When V_O+NH near the interface of amorphous HfO2 on amorphous SiO2 (within non-crystalline HfO2, 1.2 Å from interface no. 1) is calculated with DFT-HSE06 (remark: one site in one model; a metastable level; the passivant doesn't stay bonded at the defect; the defect moves or rebonds away from this site; includes a wider rearrangement of the stack; an unsure charge correction; this method missed its lab check), the (+4/+3) charge transition level above the VBM of amorphous HfO2 is 1.98 eV.